First-principles data

[DFT (r2SCAN)] monoclinic hafnium dioxide, vacancy–Al defect pair (VO–AlHf), net charge -1, at the O lattice position having 4 Hf atoms 2.14 to 2.25 Å away (remark: such values missed their lab check, which had only other elements; the frozen core may make Hf's shifts 10 to 20% too large): Hf 4f XPS binding energy shift from the pristine host (initial-state approximation, one atom 2.6 Å away from the defect center) = -0.54 eV, Hf 4f XPS binding energy shift from the pristine host (initial-state approximation, one atom 2.7 Å away from the defect center) = -0.59 eV, Hf 4f XPS binding energy shift from the pristine host (initial-state approximation, one atom 3.0 Å away from the defect center) = -0.42 eV, Hf 4f XPS binding energy shift from the pristine host (initial-state approximation, one atom 3.3 Å away from the defect center) = -0.30 eV